First-principles data

## Ca3Mg4Ge4 [C2/m], neutral Ca vacancy (13-fold site), 33-atom cell
MS0 results
N(E) within ~0.4 eV of EF: 0.183 states/eV per atom

## Rh3Pt4Pd [C2/m], Ag substituting for Rh (next to 8 Pt and 4 Rh), 1 in 12
AM05 results
N(E) within ~0.4 eV of EF: 1.568 states/eV per atom